Simulation summary

| Formula | Case | Functional | Remark | lg θeq for molecular adsorption at 250 °C, with no reactions considered |
|---|---|---|---|---|
| clean TiN(100) surface | (1-ethyl-1,4-cyclohexadiene)(ethylbenzene)ruthenium adsorbed on a full inhibitor layer of ethanol (bound by EtOH → C2H5O* + ½ H2; 6.7 per nm²), less one molecule per cell,, cell footprint 1.78 nm², gas pressure set to 10 Pa | transition-state theory on r²SCAN+rVV10 | not checked against measurements; its electronic state is in doubt; with estimated vibrations | -8.6 |